First-principles data

With DFT-LDA, we obtain for MgSc2Ru in P4/mmm, no. 123 (remark: doubtful: it includes the strain energy of another functional's geometry) an E_f of -0.38 eV per atom.